First-principles data

crystal  symmetry  system  method  result  experiment
Sc$_3$Be$_2$Si$_2$As  R$\bar{3}$m  -  r2SCAN+rVV10  mass density 3.64 g/cm^3; energy relative to competing phases 7 meV per atom; atomisation energy per atom 5.02 eV per atom; DOS at the Fermi level 0.34 per eV per atom  -
CoRhAl$_2$  Fm$\bar{3}$m  -  PBEsol  mass density 7.30 g/cm^3; DOS at the Fermi level 0.31 per eV per atom  -
BaRhN  P4/mmm  -  r2SCAN+D3  mass density 6.69 g/cm^3; energy relative to competing phases -117 meV per atom; DOS at the Fermi level 0.30 per eV per atom  -
2H-tungsten disulfide  P6$_3$/mmc  -  optB86b-vdW  mass density 7.60 g/cm^3; energy relative to competing phases -894 meV per atom  density = 7.5 g/cm³ (C7)
Ba(N$_3$)F  P6$_3$/mmc  -  r2SCAN  mass density 3.36 g/cm^3; energy relative to competing phases 93 meV per atom; atomisation energy per atom 4.83 eV per atom  -
LaBiO2Se  Amm2  no spin  r2SCAN  mass density 7.57 g/cm^3; atomisation energy per atom 5.08 eV per atom  -
lead zinc vanadate hydroxide (PbZnVO$_4$(OH))  P2$_1$2$_1$2$_1$  -  r2SCAN+rVV10  mass density 6.31 g/cm^3; energy relative to competing phases -42 meV per atom; atomisation energy per atom 4.87 eV per atom  PbZnVO4(OH) (descloizite, Pnma): density = 6.2 g/cm³ (specific gravity of mineral)
Li$_2$CdSe$_2$  P3m1  -  r2SCAN  mass density 4.41 g/cm^3; energy relative to competing phases 45 meV per atom; atomisation energy per atom 2.97 eV per atom  -